Calculated properties

According to rev-vdW-DF2, hexagonal Ge2Bi2Te5 [P-3m1] (-1.5% biaxial strain in the (0001) plane) has a strain energy of 3.340 meV/atom and a ⟨σ∥⟩ (tension positive) of -1.135 GPa.
At the DFT-PBE level, InAlPSb [P3m1] shows a mean atomic volume of 28.0 Å3/atom.